Q: What does r²SCAN give for the 14 Ga atoms in amorphous In-Ga-Zn oxide (In:Ga:Zn = 2:1:2) (defect-free, quenched sample 7) (remark: not checked against measurements; a learned potential made the glass)?
A: The average initial-state Ga 1s binding energy shift of the 7 atoms coordinated by 4 O, relative to the average over all Ga atoms is -0.01 eV and the average initial-state Ga 1s binding energy shift of the 7 atoms coordinated by 5 O, relative to the average over all Ga atoms is 0.01 eV.

Q: What does r²SCAN give for the 48 Ga atoms in amorphous Ga-Zn mixed oxide with a molar Ga-to-Zn ratio of 2:1 (defect-free quenched configuration #4) (remark: not checked against measurements; a learned potential made the glass)?
A: The average initial-state Ga 1s binding energy shift of the 39 atoms coordinated by 4 O, relative to the average over all Ga atoms is -0.01 eV and the average initial-state Ga 1s binding energy shift of the 9 atoms coordinated by 5 O, relative to the average over all Ga atoms is 0.06 eV.